Computed values

[r²SCAN] LaY2In (I-4m2), (100) surface, 4.8 Å film: mean density of states in a window of roughly ±0.2 eV centred on E_F = 1.332 states/eV per atom
[LDA] GaInIr2(110) surface (P4/mmm), 12.6 Å thin film: work function = 5.12 eV
[LDA] BaAl2S4 (I422), (100) surface, 7.7 Å film: IP = 6.44 eV
[r²SCAN] SrZnO2 (R-3m), (11-20) surface, 5.7 Å film: IP = 4.51 eV
[HSE06+D3(BJ)] Mo2TaS6 (Cm): mean density of states in a window of roughly ±0.2 eV centred on E_F = 0.201 states/eV per atom
[PBEsol] AuCrF6 (R-3), substitutional Ni on the Cr site, sublattice concentration 1/4: calculated highest occupied to lowest unoccupied eigenvalue gap = 0.000 eV
[WC] Pd5Ag7 (C2/m): mean density of states in a window of roughly ±0.4 eV centred on E_F = 0.460 states/eV per atom
[rVV10] Sb2SSeI2 (Pm), neutral Se-on-I antisite defect (3-fold site), 24-atom supercell, elemental reference states: E_form = 1.34 eV